| compound | case | functional | remark | ¹⁷O C_Q [MHz] | asymmetry parameter η of the electric field gradient tensor |
|---|---|---|---|---|---|
| amorphous InGaZnO4 of low density (5.53 g/cm³) | O atom (bonded to 2 Ga and 1 Zn; 2.88 Å from the defect) at an O vacancy holding one H (charge +1; as H on metal; the missing O was bonded to 1 Ga and 2 Zn; nearest metals Zn at 2.1 Å, Ga at 2.2 Å, Zn at 2.5 Å, Zn at 3.3 Å and Ga at 3.8 Å) | r²SCAN | such values missed their lab check; a learned potential made the glass; includes a lasting rearrangement of the glass | 5.29 | 0.52 |